A neutral Pt monovacancy (V_Pt) (site 1 of 5) in La2Pt8P (Cm, no. 8) (33-atom host supercell) was studied in HSE06, where its density of states within about 0.4 eV of the Fermi level equals 0.351 states/eV per atom.

Within HSE06, Co incorporated on the Al sublattice (Co_Al) in PdAl (P213, no. 198) (1 in every 16 substituted) is found to have a density of states within about 0.4 eV of the Fermi level of 0.261 states/eV per atom, a spin polarisation near the Fermi level of 6.71 %, a net spin moment of the cell of 2.215 μB and a largest spin moment on one atom of 2.553 μB.

Within HSE06, Fe incorporated on the Ti sublattice (Fe_Ti) (8-fold site) in Ti5Ge3 (P63/mcm, no. 193) (1 in every 20 substituted) is found to have a density of states within about 0.4 eV of the Fermi level of 0.399 states/eV per atom, a spin polarisation near the Fermi level of -5.04 % and a largest spin moment on one atom of 3.123 μB.

Ir5Sn7 (I4mm, no. 107) was studied in SCAN+rVV10, where its density of states within about 0.4 eV of the Fermi level equals 0.359 states/eV per atom.

RuCo2Ni3Al6 (Pmm2, no. 25) was studied in HSE06, where its density of states within about 0.4 eV of the Fermi level equals 0.233 states/eV per atom, its spin polarisation near the Fermi level equals 10.73 % and its largest spin moment on one atom equals 1.309 μB.

NbSn4S6Se4 (P3m1, no. 156) was studied in r²SCAN+D3(BJ), where its density of states within about 0.4 eV of the Fermi level equals 0.166 states/eV per atom.

EuTa2O6 (P4/mmm, no. 123) was studied in PBEsol, where its density of states within about 0.4 eV of the Fermi level equals 0.985 states/eV per atom, its spin polarisation near the Fermi level equals 91.98 % and its largest spin moment on one atom equals 6.638 μB.

Sn incorporated on the Ge sublattice (Sn_Ge) in TaGe (P213, no. 198) (1 in every 16 substituted) was studied in r2SCAN, where its density of states within about 0.4 eV of the Fermi level equals 0.338 states/eV per atom.

Within PBEsol, Y incorporated on the Ba sublattice (Y_Ba) in BaCoSi2 (Pmmn, no. 59) (1 in every 8 substituted) is found to have a density of states within about 0.4 eV of the Fermi level of 0.533 states/eV per atom.

Neutral antisite Nb on the Mo sublattice (Nb_Mo) (site 2 of 5) in Nb3Mo5CN7 (Pm, no. 6) (32-atom host supercell) was studied in mBEEF, where its density of states within about 0.4 eV of the Fermi level equals 0.281 states/eV per atom.

Cd incorporated on the Pd sublattice (Cd_Pd) (site 2 of 2) in TiPd3 (I4/mmm, no. 139) (1 in every 24 substituted) was studied in r²SCAN+rVV10, where its density of states within about 0.4 eV of the Fermi level equals 0.486 states/eV per atom.

W6IrCo (Pm-3, no. 200) was studied in r2SCAN, where its density of states within about 0.4 eV of the Fermi level equals 0.889 states/eV per atom, its spin polarisation near the Fermi level equals -5.22 % and its largest spin moment on one atom equals 1.737 μB.

Ga incorporated on the Ge sublattice (Ga_Ge) (next to 4 Au and 4 Hf) in ordered Hf0.5Zr0.5AuGe2 (P4mm, no. 99) (1 in every 16 substituted) was studied in rev-vdW-DF2, where its density of states within about 0.4 eV of the Fermi level equals 0.446 states/eV per atom.

Within r²SCAN+SOC, YPd3Ga4 (P4/mmm) is found to have a density of states within about 0.4 eV of the Fermi level of 0.454 states/eV per atom.

Ir incorporated on the Co sublattice (Ir_Co) (site 2 of 8) in Co4Pd3 (P3m1, no. 156) (12.5% Ir substitution) was studied in LDA, where its density of states within about 0.4 eV of the Fermi level equals 1.219 states/eV per atom, its spin polarisation near the Fermi level equals -52.04 %, its net spin moment of the cell equals 14.85 μB and its largest spin moment on one atom equals 1.934 μB.

Within r2SCAN, N substituting for O (4-fold site) in La3Ni2O6 (I4/mmm) (1 in 18) is found to have a density of states within about 0.4 eV of the Fermi level of 0.152 states/eV per atom, a spin polarisation near the Fermi level of -42.01 %, a net spin moment of the cell of 5.992 μB and a largest spin moment on one atom of 1.332 μB.